Simulation summary

[r2SCAN with half a core hole] amorphous InGaZnO4 of low density (5.24 g/cm³), O atom (neighbours Ga at 1.83 Å (which has 4 O), Ga at 1.89 Å (5 O), Ga at 1.95 Å (5 O)), defect-free, quenched sample 1, 1 eV broadening, energy scale calibrated to ZnO's measured peak (remark: not checked against measurements; a learned potential made the glass): peak cross-section of the O K-edge absorption (1st of 4 peaks) = 1.09 Mb, peak cross-section of the O K-edge absorption (2nd of 4 peaks) = 1.01 Mb, peak cross-section of the O K-edge absorption (3rd of 4 peaks) = 0.90 Mb, peak cross-section of the O K-edge absorption (4th of 4 peaks) = 0.97 Mb